compound; case; method; remark; net Bader charge of the oxygen atom in the ground state [e]; q_Bader(O) with the core hole (hole charge included) [e]
amorphous SiO2 with 4.1 OH per nm²; "surface O atom (bonded to 2 Si, and to Al of the adsorbate; 2.8 Å below the adsorbate-free surface's top heavy atom) beside the adsorbed product of the step O-H* + (O)2AlCl* → (O)3Al* + HCl (earlier: AlCl3 monomer binds at O-H and loses Cl as HCl, then the grafted group loses Cl as HCl to another O-H), coverage 0.69 per nm²"; r2SCAN on r2SCAN+rVV10 geometries; "one small patch, and a learned potential made the glass; the surface is metastable, as it has a lower form; the product may have lower forms"; -1.66; -0.95